Calculated properties

ordered GaAs₀.₅Sb₀.₅ [Cm] by PET-OMAD-S (machine-learned potential) => lowest optical phonon at the zone centre (negative if imaginary) 47.55 cm⁻¹
BSi₂As [I-42d], at a pressure of 3 GPa by vdW-DF3-opt2 => lowest optical phonon at the zone centre (negative if imaginary) 143.2 cm⁻¹
HfZrMo2Si2 [Cm] by PET-MAD-S 1.6 (machine-learned potential) => lowest optical phonon at the zone centre (negative if imaginary) 134.0 cm⁻¹
titanium monoselenide [P-6m2] by GFN1-xTB (tight binding) => lowest optical phonon at the zone centre (negative if imaginary) 192.6 cm⁻¹
Sc₂Pd₃Pt [R-3m], in the Sc₂Co₃Pt lattice by DFT-r2SCAN => lowest optical phonon at the zone centre (negative if imaginary) -109.0 cm⁻¹
NiCu₃ [Pm-3m], in the NiPt₃ lattice by HSE12s (remark: doubtful) => lowest optical phonon at the zone centre (negative if imaginary) 117.5 cm⁻¹
Zr2Cr3Ir [R-3m] by DFT-r2SCAN => lowest optical phonon at the zone centre (negative if imaginary) 126.3 cm⁻¹
Sc₂InN₃ [Immm], at a pressure of 15 GPa by PET-OMat-S (machine-learned potential) => lowest optical phonon at the zone centre (negative if imaginary) 158.9 cm⁻¹, mean lattice thermal conductivity at 300 K 21.76 W/(m K), mean lattice thermal conductivity at 300 K with a single isotope of each element 21.79 W/(m K)
MgAgBr3 [R-3], on the lattice of MgAgCl3 by DFT-r2SCAN => lowest optical phonon at the zone centre (negative if imaginary) -29.07 cm⁻¹, mean electronic relative permittivity 4.181, long-wavelength refractive index (mean over directions) 2.045, birefringence (extraordinary less ordinary index) -0.091
Mg2Si [Fm-3m] by DFT-r2SCAN => lowest optical phonon at the zone centre (negative if imaginary) 266.5 cm⁻¹, mean lattice thermal conductivity at 300 K 13.00 W/(m K), mean lattice thermal conductivity at 300 K with a single isotope of each element 14.13 W/(m K); vs experimental value: thermal conductivity = 8 W/(m K)
L1₂-ordered Pt₃Ag by DFT-PBEsol => lowest optical phonon at the zone centre (negative if imaginary) 125.1 cm⁻¹, electron-phonon coupling constant λ 0.344, electrons' mean free path at 300 K 11.69 nm
HfTiMoPt [P4mm] by PET-OMat-S (machine-learned potential) => lowest optical phonon at the zone centre (negative if imaginary) 103.5 cm⁻¹
MgCuO2 [P4/mmm] by DFT-PBEsol => lowest optical phonon at the zone centre (negative if imaginary) -215.1 cm⁻¹
Nb₂ZnC [P6₃/mmc], +2% biaxial strain parallel to (10-10) by DFT-PBEsol => lowest optical phonon at the zone centre (negative if imaginary) 63.82 cm⁻¹
CaAgBi [F-43m] by DFT-PBEsol => lowest optical phonon at the zone centre (negative if imaginary) 109.3 cm⁻¹
In₄Al₂PSb₅ [P3m1], +3% biaxial strain parallel to (0001) by DFT-PBEsol => lowest optical phonon at the zone centre (negative if imaginary) 24.01 cm⁻¹